Simulation summary

compound & symmetry & system & functional & remark & result \\
\hline
Bi$_{3}$SbSe$_{2}$Te$_{4}$ & R3m & - & rVV10 & - & theoretical minimum direct band gap 0.263 eV \\
C54 RuAl$_{2}$ & - & - & r²SCAN+SOC & - & volume per atom 13.7 Å3/atom \\
Ta$_{2}$Ti$_{2}$Ir$_{3}$Rh & Fmmm & - & HSE06 & - & E$_{form}$ -0.80 eV/atom \\
LuScGa$_{4}$S$_{8}$ & C2/m & - & PBEsol & - & E$_{form}$ -1.04 eV/atom \\
Be$_{3}$ZnS$_{2}$Se$_{2}$ & R3m & under biaxial strain of -3% in the (0001) plane & PBEsol & - & volume per atom 16.0 Å3/atom \\
Sc3Ga2N5 & R-3m & - & optB88-vdW & doubtful: it includes the strain energy of another functional's geometry & E$_{form}$ -1.34 eV/atom \\
MgHg$_{2}$ZnTe$_{4}$ & R3m & - & CAM-B3LYP+SOC & - & theoretical minimum direct band gap 2.570 eV \\
K$_{2}$SeI$_{4}$ & I4/mmm & under +3.38% shear between [001] and [110] & DD-r²SCANH & - & theoretical E$_{g}$ 3.11 eV \\
NbTaSi$_{2}$C$_{4}$ & P3m1 & -2.4% uniaxial deformation along [11$\bar{2}$0] & r2SCAN & - & electronic density of states near the Fermi level (within about 0.2 eV) 0.359 states/eV per atom; E$_{strain}$ 8.097 meV atom⁻¹; σ (uniaxial, tension positive) -8.750 GPa \\
La2OSeF2 & R-3m & - & r2SCAN & - & theoretical E$_{g}$ 3.07 eV \\
ScGaAlN3 & P3m1 & +1% uniaxial strain along [1-100] & OFR2 & - & theoretical E$_{g}$ 1.47 eV \\
beryllium peroxide & Pa$\bar{3}$ & - & SevenNet-0 (machine-learned potential) & without LO-TO splitting & top zone-centre optical mode 805 cm⁻¹ \\
GaAlB$_{2}$N$_{4}$ & Amm2 & under biaxial strain of -0.8% in the (001) plane & PBEsol & - & frequency of the lowest Γ-point optical mode (negative values denote imaginary frequencies) 194.9 cm⁻¹; Tr(κ$_{L}$)/3 at 300 K 88.31 W m-1 K-1; Tr(κ$_{L}$)/3 at 300 K with zero isotopic mass variance 94.63 W m-1 K-1 \\
SrAg$_{2}$Se$_{2}$ & I4/mmm & - & PBEsol & without LO-TO splitting & top zone-centre optical mode 169 cm⁻¹ \\
KRbAsOF5 & Imm2 & - & SevenNet-0+D3(BJ) (machine-learned potential) & - & E$_{form}$ -2.38 eV/atom \\
Ba2AuAs & Fm-3m & - & LDA & - & E$_{form}$ -0.95 eV/atom \\
Ag$_{2}$HgGeS$_{2}$Se$_{2}$ & Fmm2 & - & r2SCAN & - & frequency of the lowest Γ-point optical mode (negative values denote imaginary frequencies) 11.14 cm⁻¹ \\
HfAu$_{2}$ & I4/mmm & - & OFR2 & - & electronic density of states near the Fermi level (within about 0.2 eV) 0.487 states/eV per atom; average v$_{F}$ 3.197 10⁵ m/s \\
Rb3KI4 & Cmmm & -1% biaxial strain in the (001) plane & WC & - & volume per atom 46.8 Å3/atom \\
MgVO3 & Cmcm & - & HISS & - & theoretical E$_{g}$ 5.42 eV \\
Sc$_{2}$GeTe & P6$_{3}$/mmc & +2.4% uniaxial deformation along [11$\bar{2}$0] & PBEsol & without LO-TO splitting & top zone-centre optical mode 262 cm⁻¹ \\
InHCl & Immm & using the InHBr cell parameters & DSH & - & theoretical E$_{g}$ 3.44 eV \\
ZrCdCu & P$\bar{6}$m2 & - & PBEsol & - & frequency of the lowest Γ-point optical mode (negative values denote imaginary frequencies) 74.93 cm⁻¹; phonon contribution to the basal-plane electrical resistivity at 300 K 106.1 μΩ-cm; electron-phonon interaction constant lambda 0.609; mean free path l$_{e}$ of conduction electrons at 300 K 3.572 nm \\
BaPtZn2Si & I4mm & - & r²SCAN+SOC & - & volume per atom 20.6 Å3/atom \\
CdAlSbS & R3m & - & PET-OMAD-S (machine-learned potential) & - & frequency of the lowest Γ-point optical mode (negative values denote imaginary frequencies) 44.51 cm⁻¹ \\
Sr$_{2}$AuCoSi$_{2}$ & P$\bar{4}$m2 & - & r2SCAN & not the ground state & ρ$_{calc}$ 5.698 g/cm3; average nearest-neighbour interatomic distance 2.720 Å; lattice constant a 4.201 Å; c 8.047 Å; mean distance between the gold site and the 4 closest atoms 2.478 Å \\
Li2LaAlTe4 & P2/m & - & r2SCAN & - & ρ$_{calc}$ 5.022 g/cm3; average nearest-neighbour interatomic distance 2.954 Å; lattice constant a 7.438 Å; b-axis lattice constant 4.258 Å; c 7.577 Å; conventional unit cell angle β 108.0 deg \\
LaTaO4 & Cmc21 & +3% biaxial strain in the (100) plane, other dimensions held & DD-RSH-CAM & - & theoretical E$_{g}$ 6.23 eV \\
Ti3WCu2 & P4/mmm & - & HISS & - & volume per atom 15.0 Å3/atom \\
Ga$_{4}$SbAsBi$_{2}$ & I$\bar{4}$ & - & PBEsol & without LO-TO splitting & top zone-centre optical mode 233 cm⁻¹ \\
Mg$_{2}$Cd$_{3}$HgS$_{6}$ & P3m1 & - & PET-OMat-S (machine-learned potential) & - & stiffness matrix element C44 15.32 GPa; ν$_{VRH}$ 0.351; polycrystalline longitudinal elastic wave velocity v$_{l}$ 4.235 km s⁻¹; S-wave velocity of the polycrystalline material 2.029 km s⁻¹; elastic-constant Debye temperature T$_{D}$ 231.5 K \\
LaZrCo$_{2}$ & P4/mmm & - & MACE-MPA-0 (machine-learned potential) & without LO-TO splitting & top zone-centre optical mode 184 cm⁻¹ \\